Simulation summary

Within EAM (force field), the (110) surface of Ti-Ta compound Ti$_{8}$Ta (No. 139) (slab thickness = 6.1 Å) is found to have a surface energy of 1.3 J/m².
The (001) surface of Sb5Se8 (F-43m) (5.8 Å film) was studied in HSE06 hybrid DFT (remark: doubtful: it includes the strain energy of another functional's geometry), where its surface energy equals 0.1 J/m².
Within r2SCAN meta-GGA, the (010) surface of Sc$_{6}$SiTe$_{5}$ (No. 12) (slab thickness = 18.3 Å) is found to have a surface energy of 0.6 J/m².
Within SevenNet-l3i5 (machine-learned potential), the (001) surface of titanium tantalum carbide (Ti$_{3}$Ta$_{2}$C$_{4}$) (No. 12) (slab thickness = 6.5 Å) is found to have a surface energy of 2.2 J/m².
Within HISS, the (11$\bar{2}$0) surface of strontium copper germanide (SrCuGe) (No. 194) (slab thickness = 6.2 Å) (remark: doubtful: it includes the strain energy of another functional's geometry) is found to have a surface energy of 0.9 J/m².
The (100) surface of ZrCoSi (P4/nmm) (13.0 Å film) was studied in HSE06 hybrid DFT (remark: doubtful: it includes the strain energy of another functional's geometry), where its surface energy equals 2.5 J/m².
The (100) surface of potassium difluorodioxoiodate (No. 29) (slab thickness = 4.1 Å) was studied in vdW-DF (remark: doubtful: it includes the strain energy of another functional's geometry), where its surface energy equals 0.3 J/m².
Within HSE06 hybrid DFT, the (100) surface of Nb-W-Mo compound NbW$_{2}$Mo$_{3}$ (No. 65) (slab thickness = 9.0 Å) (remark: doubtful: it includes the strain energy of another functional's geometry) is found to have a surface energy of 3.3 J/m².
Within DFT (PBEsol), the (100) surface of LaCoSi3 (I4mm) (8.3 Å film) is found to have a surface energy of 1.4 J/m².
The (0001) surface of elemental ruthenium (No. 166) (slab thickness = 4.3 Å) was studied in EAM (force field), where its surface energy equals 2.9 J/m².
Within r2SCAN meta-GGA, the (100) surface of Ca3Ag2 (P4/mbm) (8.0 Å film) is found to have a surface energy of 0.7 J/m².
The (100) surface of MgGa$_{2}$GeN$_{4}$ (No. 121) (slab thickness = 9.2 Å) was studied in PET-OMat-S (machine-learned potential), where its surface energy equals 2.8 J/m².